{"formula": "an O vacancy near the interface of amorphous HfO2 on amorphous Al2O3", "case": "1.9 Å into the amorphous HfO2 from interface 1, at a site bonded to 3 Hf", "xc": "DFT-r2SCAN", "remark": "one site in one model; the glass itself may hold the carrier; the defect moves or rebonds away from this site; a lower structure may be missing; the same calculation in HSE06 missed its lab check", "trap energy ET − EV for the +2/-2 transition, with respect to the a-HfO2 valence band [eV]": 3.79}
{"formula": "indium zinc oxide (amorphous, 2 In per 1 Zn)", "case": "O atom (bonded to 2 In and 2 Zn; 2.73 Å from the defect) at interstitial H (charge +1; as a hydroxyl; nearest metals In at 2.6 Å, In at 2.7 Å, In at 2.8 Å, In at 2.9 Å and In at 3.0 Å)", "xc": "LAK on r2SCAN geometries", "remark": "such values missed their lab check; a learned potential made the glass", "oxygen-17 quadrupolar coupling C_Q [MHz]": -1.93}
{"formula": "gas-phase PH3 activation by RhCl(PF3) through oxidative addition to yield RhH(PH2)Cl(PF3)", "xc": "ωB97X-D3(BJ)", "remark": "a species has a lower, rearranged form", "internuclear distance R(P-H) of the ruptured bond in the reaction product [Å]": 2.69, "BO_Mayer(P–H) of the broken bond in the product": 0.06, "interatomic distance R(Rh-P) of the newly created bond in the product [Å]": 2.25, "Rh-P Mayer BO (bond formed, product)": 1.16, "interatomic distance R(Rh-H) of the newly created bond in the product [Å]": 1.50, "Rh-H Mayer BO (bond formed, product)": 0.91}
{"formula": "shorted capacitor of tetragonal (P42/nmc) Hf0.5Zr0.5O2 (100) between O-ended RuO2(100) electrodes", "case": "8 cation planes thick, ordered alloy, clamped to the polar phase's lattice, pseudocubic indices, fourfold axis in the plane along the polar phase's long axis, rutile RuO2 strained to fit the film, abrupt single-domain model", "xc": "spin-polarized r2SCAN+rVV10 on geometries relaxed without spin", "remark": "not checked against measurements; an electrode reconstructed; an energy is sensitive to spin; the reference film became distorted at an interface", "energy relative to the same capacitor with the film in the polar phase [meV per formula unit]": 0}
{"formula": "atomic N adsorbed on α-cristobalite SiO2(101) with 4.9 Si-H per nm²", "case": "coverage 0.61 per nm², reacted: NH (with H from the surface, on Si)", "xc": "RPBE-D3//r2SCAN+rVV10", "remark": "not checked against measurements; other products may be lower", "reactive chemisorption energy, gas-phase reference (negative = exothermic) [eV]": -3.69}
{"formula": "tetragonal germanium(IV) oxide", "case": "Tc_Ge, charge 0, spin 3/2, about D2h symmetry, nucleus: O with 2 Ge at 1.86 Å and 1 Tc at 1.98 Å, 1.98 Å from the atom with the most spin, mean of 2 alike", "xc": "DD-PBE0 on HSE06 geometries", "¹⁷O hyperfine coupling (Axx + Ayy + Azz)/3 [MHz]": 1.80, "uniaxial hyperfine constant b of the oxygen-17 nucleus (A∥ = a + 2b) [MHz]": -2.47, "quadrupolar coupling constant χ of oxygen-17 [MHz]": 7.16, "∫(ρ↑ − ρ↓) dV over the atom's Voronoi cell [electrons]": 0.072}
{"formula": "gallium zinc oxide (amorphous, 2 Ga per 1 Zn)", "case": "O atom (neighbours Ga at 1.90 Å (which has 3 O), Zn at 1.99 Å (4 O), Ga at 2.14 Å (5 O), Zn at 2.15 Å (4 O); 5.56 Å from the defect) at an O vacancy holding one H (charge 0; as H on metal; the missing O was bonded to 2 Ga and 1 Zn; nearest metals Ga at 1.8 Å, Ga at 1.8 Å, Zn at 2.2 Å, Ga at 3.0 Å and Zn at 3.1 Å)", "xc": "DFT-r2SCAN", "remark": "not checked against measurements; a learned potential made the glass; this form is never the stable one in HSE06", "isotropic ¹⁷O hyperfine constant a_iso [MHz]": -46.9, "smallest-magnitude principal component of the oxygen-17 hyperfine interaction [MHz]": -36.7, "¹⁷O hyperfine coupling Ayy (intermediate-magnitude principal value) [MHz]": -36.9, "largest-magnitude principal value of the ¹⁷O hyperfine tensor [MHz]": -67.0}
{"formula": "zinc-blende GaP", "sg": "F-43m", "case": "Sn on P's site, net spin 1 μB at charge 0 and 0 μB at charge -1", "xc": "DFT-HSE06", "charge-state transition level (0/−1) referenced to the VBM [eV]": 0.56, "charge-state transition level (0/−1) under the CBM [eV]": 1.70}
{"formula": "hexagonal molybdenum monophosphide (MoP)", "sg": "P-6m2, no. 187", "case": "fluorine diffusing interstitially, along the fastest direction [001], p(F2) = 1 bar, assuming a dilute solution and no compound formation", "xc": "r2SCAN + harmonic transition-state theory", "remark": "not checked against measurements", "common logarithm of the permeability coefficient in atoms per metre per second at 100 °C": -25.4, "common logarithm of the permeability coefficient in atoms per metre per second at 400 °C": -5.8, "common logarithm of the permeability coefficient in atoms per metre per second at 800 °C": 3.3}
{"formula": "clean (100) surface of germanium with p(2×2) ordering of buckled dimers", "case": "I atom (bonded to Hf, and to Ge of the surface; I-Hf 2.75 Å, I-surface Ge 2.90 Å) of intact adsorbed HfI4, coverage 0.78 × 10¹⁴ cm⁻²", "xc": "HSE06 ΔSCF on r2SCAN+rVV10 geometries", "remark": "not checked against measurements", "I 3d5/2 binding energy shift relative to I bonded to Hf in gas-phase HfI4 [eV]": -1.00}
{"formula": "excess Re atom in non-crystalline Ta2N", "case": "inserted into the largest voids, then relaxed, average over sites", "xc": "RPBE on r2SCAN geometries", "remark": "not checked against measurements; a learned potential made the glass", "solution energy relative to bulk Re [eV]": 0.71}
{"formula": "reaction SiH2I2* → SiH2I* + I* on Si-terminated Mo3Si(110) precovered with 3.7 N(CH3)2 per nm²", "case": "in-plane cell area 1.35 nm²", "xc": "r2SCAN+rVV10//rev-vdW-DF2", "remark": "not checked against measurements; the layer rearranges into a higher form than its reference, and a lower one may exist; the search may have missed a lower arrangement of the layer", "reaction energy with each species adsorbed separately [eV]": -0.45}
{"formula": "gallium zinc oxide (amorphous, 1 Ga per 2 Zn)", "case": "O atom (bonded to 1 Ga and 2 Zn; to 1 Ga and 3 Zn without the defect; 3.77 Å from the defect) at interstitial H (charge -1; as a hydroxyl; nearest metals Zn at 2.4 Å, Zn at 2.4 Å, Zn at 2.4 Å, Zn at 2.7 Å and Ga at 2.9 Å)", "xc": "HSE06 on r2SCAN geometries", "remark": "such values missed their lab check; a learned potential made the glass; it may ionize in a larger cell; metals trap two of the electrons, and in HSE06 such forms are almost never as stable as charge +1; includes a lasting rearrangement of the glass", "oxygen-17 quadrupolar coupling C_Q [MHz]": 3.55}
{"formula": "Ag(111) (clean surface)", "case": "ordered monolayer of the phosphonic acid C11H26NO3P (R-PO(OH)2 → RPO3H* + ½ H2, R = 11-aminoundecyl)", "xc": "optB88-vdW on rev-vdW-DF2 geometries", "remark": "not checked against measurements; a small difference, which magnifies errors", "energy change per molecule added on taking the packing density from 3.47 to 3.97 per nm² (negative if energy is released) [eV]": -3.1, "energy change per molecule added on taking the packing density from 3.97 to 4.63 per nm² (negative if energy is released) [eV]": -2.3}
{"formula": "HfO2/Si(001) stack", "case": "O atom (bonded to 2 Si at 1.62 to 1.70 Å with an angle of 133°; 1.6 Å from the defect's centre; 0.1 Å into the Si from the interface) at a Si dangling bond (backed by two Si and one O) (charge +1; 0.9 Å into the Si from the interface) in a stack", "xc": "PBEsol ΔSCF on HSE06 geometries", "remark": "atoms' shifts narrowly missed their lab check; one small model of the interface; includes this model's interface dipole", "O 1s chemical shift from the average binding energy in the bulk-like region of the amorphous HfO2 in the absence of the defect [eV]": 1.28, "initial-state part of ΔEB(O 1s) w.r.t. the mean EB of interior sites in amorphous HfO2 with the defect absent [eV]": 1.60, "final-state contribution to the O 1s core-level shift relative to the mean line inside defect-free amorphous HfO2 [eV]": -0.32}
{"formula": "gas-phase protolysis TaH3Cp2 + CH3OH → TaH3(CH3O)Cp + CpH", "xc": "PW6B95-D3(BJ)//ωB97X-D3(BJ)", "remark": "the same calculation in ωB97M-V missed its lab check on activation energies", "activation enthalpy at 298 K relative to the separated reactants on the singlet surface [kJ/mol]": 142.4}